Computed values

When lithium triniobate [Cmcm] is calculated with r²SCAN, the average QTAIM charge of Li is 0.91 e, the average QTAIM charge of Nb is 2.83 e and the average QTAIM charge of O is -1.18 e.
When LiVO(PO₄)·2H₂O [Cmce] is calculated with r²SCAN+U, the average QTAIM charge of Li is 0.91 e, the average QTAIM charge of V is 2.16 e, the average QTAIM charge of H is 0.62 e, the average QTAIM charge of P is 3.88 e and the average QTAIM charge of O is -1.35 e.
When GaFeNd₃Se₇ [P6₃] is calculated with r²SCAN, the average QTAIM charge of Nd is 1.90 e, the average QTAIM charge of Fe is 0.96 e, the average QTAIM charge of Ga is 1.09 e and the average QTAIM charge of Se is -1.11 e.
We ran r²SCAN on AlTl₂CsF₆ [R3̄m] and found that its average QTAIM charge of Cs is 0.93 e, its average QTAIM charge of Tl is 0.86 e, its average QTAIM charge of Al is 2.63 e and its average QTAIM charge of F is -0.88 e.
We ran r²SCAN+rVV10 on TiTlCsCl₆ [P312] and found that its average QTAIM charge of Cs is 0.90 e, its average QTAIM charge of Tl is 0.79 e, its average QTAIM charge of Ti is 2.12 e and its average QTAIM charge of Cl is -0.63 e.
When FeCa₃N₃ [P6₃/m] is calculated with r²SCAN, the average QTAIM charge of Ca is 1.42 e, the average QTAIM charge of Fe is 0.79 e and the average QTAIM charge of N is -1.69 e.
We ran r²SCAN+U on Ba4Mn3O7(BO3) [Amm2] and found that its average QTAIM charge of Ba is 1.57 e, its average QTAIM charge of Mn is 1.77 e, its average QTAIM charge of B is 2.38 e and its average QTAIM charge of O is -1.40 e.
We ran r²SCAN on Ga₂SrBaSi₂ [P3̄m1] and found that its average QTAIM charge of Ba is 1.15 e, its average QTAIM charge of Sr is 1.35 e, its average QTAIM charge of Ga is -0.41 e and its average QTAIM charge of Si is -0.84 e.
When PtNb₂Ti [Ama2] is calculated with r²SCAN, the average QTAIM charge of Ti is 1.19 e, the average QTAIM charge of Nb is 0.56 e and the average QTAIM charge of Pt is -2.32 e.
We ran r²SCAN on In₅Au₂La₄ [P2/m] and found that its average QTAIM charge of La is 1.39 e, its average QTAIM charge of Au is -1.25 e and its average QTAIM charge of In is -0.61 e.
When NiGdRbO₃ [Cmcm] is calculated with r²SCAN+U, the average QTAIM charge of Rb is 0.85 e, the average QTAIM charge of Gd is 2.09 e, the average QTAIM charge of Ni is 1.11 e and the average QTAIM charge of O is -1.35 e.
When RhCaSr₂O₆ [Fm3̄m] is calculated with r²SCAN, the average QTAIM charge of Sr is 1.66 e, the average QTAIM charge of Ca is 1.54 e, the average QTAIM charge of Rh is 2.06 e and the average QTAIM charge of O is -1.15 e.
When Yb(CH₃ON)₂(HCO₂)₃ [C2] is calculated with r²SCAN, the average QTAIM charge of N is -1.33 e, the average QTAIM charge of H is 0.26 e, the average QTAIM charge of Yb is 2.30 e, the average QTAIM charge of C is 1.66 e and the average QTAIM charge of O is -1.29 e.
We ran r²SCAN on CuRh₂Sr₂ [Immm] and found that its average QTAIM charge of Sr is 1.27 e, its average QTAIM charge of Rh is -1.08 e and its average QTAIM charge of Cu is -0.38 e.
When Ti₆Ba₂O₁₃ [C2/m] is calculated with r²SCAN+U, the average QTAIM charge of Ba is 1.65 e, the average QTAIM charge of Ti is 2.25 e and the average QTAIM charge of O is -1.29 e.
We ran r²SCAN on Cu₂ZrSc₃ [P4mm] and found that its average QTAIM charge of Sc is 1.11 e, its average QTAIM charge of Zr is 0.13 e and its average QTAIM charge of Cu is -1.62 e.
When C₁₁H₁₃N₅O₅ [P1] is calculated with r²SCAN+rVV10, the average QTAIM charge of C is 0.84 e, the average QTAIM charge of H is 0.25 e, the average QTAIM charge of O is -1.19 e and the average QTAIM charge of N is -1.32 e.
When Ba3In4Bi2 [C2/m] is calculated with r²SCAN+rVV10, the average QTAIM charge of Ba is 1.22 e, the average QTAIM charge of In is -0.35 e and the average QTAIM charge of Bi is -1.12 e.
We ran r²SCAN on IrRuSr₂Si₂ [P4̄m2] and found that its average QTAIM charge of Sr is 1.25 e, its average QTAIM charge of Ru is -0.92 e, its average QTAIM charge of Ir is -1.78 e and its average QTAIM charge of Si is 0.10 e.
We ran r²SCAN on Mo₃Ta [Cmmm] and found that its average QTAIM charge of Ta is 0.60 e and its average QTAIM charge of Mo is -0.20 e.
We ran r²SCAN on LaCu2Al5 [Immm] and found that its average QTAIM charge of La is 1.40 e, its average QTAIM charge of Cu is -2.77 e and its average QTAIM charge of Al is 0.83 e.
When Fe₃Sr₂O₃Se₂ [Pbam] is calculated with r²SCAN, the average QTAIM charge of Sr is 1.54 e, the average QTAIM charge of Fe is 1.19 e, the average QTAIM charge of O is -1.39 e and the average QTAIM charge of Se is -1.24 e.
We ran r²SCAN on Sn₂Ni₃Zr₂ [R3m] and found that its average QTAIM charge of Zr is 1.53 e, its average QTAIM charge of Ni is -0.81 e and its average QTAIM charge of Sn is -0.32 e.
We ran r²SCAN on ordered Ta₀.₅Nb₀.₅Ir₃ [P4/mmm] and found that its average QTAIM charge of Ta is 1.79 e, its average QTAIM charge of Nb is 1.68 e and its average QTAIM charge of Ir is -0.58 e.